Calculations on ZrSnSe₂S₂ (P2/m) (superlattice, 4/4 stacking) with PBE+D3(BJ) yield an average nearest-neighbor distance around S (CN = 3) of 2.594 angstrom and an average nearest-neighbor distance around Se (CN = 3) of 2.705 angstrom.